DFT results

WC run on BaSrMg₃O₅ (Imm2) (remark: doubtful: it includes the strain energy of another functional's geometry) finished: mixing enthalpy with respect to Immm Sr₂Mg₃O₅ and Immm Ba₂Mg₃O₅ = 9.963 meV/atom